Calculated properties

rhombohedral SnCaNa2Br6 (space group R3), neutral H interstitial (H_i), 30-atom cell, from the pure elements | MACE-MPA-0 (machine-learned potential) | formation energy 1.4 eV
triclinic Sc2Te3 (scandium sesquitelluride) (space group P-1), neutral missing Te atom (VTe) (site 3 of 6), 40-atom cell, Sc-rich | N12 (remark: doubtful: it includes the strain energy of another functional's geometry) | formation energy 0.7 eV
orthorhombic ordered Mg0.5Cd0.5S (space group Pmc21), neutral Cd on the Mg site (CdMg), 32-atom cell, from the pure elements | PBEsol | formation energy 1.6 eV
monoclinic Ti3Cu2O8 (space group C2/m), neutral missing Ti atom (VTi) (site 1 of 2), 26-atom cell, from the pure elements | PBEsol (remark: not the ground state; doubtful) | formation energy 11.0 eV
Ba3CaAu (space group Pm-3m), neutral Ca vacancy, 35-atom cell, from the pure elements | r2SCAN | formation energy 0.4 eV
rhombohedral CaCsN3O6 (space group R3), neutral missing Ca atom (VCa), 44-atom cell, from the pure elements | HSE06 (remark: doubtful: it includes the strain energy of another functional's geometry) | formation energy 9.3 eV
tetragonal Ta5Ti2 (space group I4/mmm), neutral C interstitial (C_i), 35-atom cell, Ta-rich | r2SCAN (remark: doubtful: the cell's symmetry or starting geometry may have kept it from a lower structure) | formation energy -0.6 eV
orthorhombic Al4Cu2Rh (space group Cmmm), neutral Al on the Rh site (AlRh), 42-atom cell, from the pure elements | r2SCAN (remark: doubtful) | formation energy 3.1 eV
hexagonal Sn6Ta6La (space group P6/mmm), neutral missing Sn atom (VSn) (site 1 of 3), 26-atom cell, from the pure elements | rev-vdW-DF2 (remark: doubtful: it includes the strain energy of another functional's geometry) | formation energy 3.6 eV
orthorhombic SnSi3CGe3 (space group Pmm2), neutral missing C atom (VC), 32-atom cell, from the pure elements | PET-OMat-S (machine-learned potential) | formation energy -0.1 eV
rock-salt silver monobromide (space group Fm-3m), neutral missing Ag atom (VAg), 32-atom cell, Br-rich | PBEsol | formation energy -0.7 eV
monoclinic SnGe2Si9 (space group Cm), neutral F interstitial (F_i), 36-atom cell, from the pure elements | r2SCAN | formation energy -1.7 eV